crystal, space group, theory, result
ordered Cd₀.₂Zn₀.₈S₀.₂Te₀.₈, "I4̄, #82", PBE0-1/3, theoretical Eg (direct) 3.260 eV; G_VRH 24.13 GPa; Hill-averaged Young's modulus 62.69 GPa; elastic tensor component C11 79.00 GPa; elastic tensor component C12 35.27 GPa; elastic tensor component C13 41.59 GPa
Br₆InPbSc, "P312, #149", HSE06, theoretical Eg (direct) 3.810 eV